DFT results

r2SCAN meta-GGA run on Ca₂LaYS₄ (P2/m, monoclinic) finished: nearest neighbours (Ca–S) = 2.79 Å, nearest neighbours (Y–S) = 2.82 Å, nearest neighbours (La–S) = 2.90 Å
r2SCAN+U run on MgTi₂O₄ (P1, triclinic) finished: nearest neighbours (Ti–O) = 1.92 Å, nearest neighbours (Mg–O) = 1.95 Å
r2SCAN+rVV10 run on K₆WP₄ (P6₃mc, hexagonal) finished: nearest neighbours (W–P) = 2.30 Å, nearest neighbours (K–P) = 3.22 Å
r2SCAN meta-GGA run on Mg₄Au₅Sb (P4/mmm, tetragonal) finished: nearest neighbours (Mg–Au) = 2.79 Å, nearest neighbours (Au–Sb) = 3.13 Å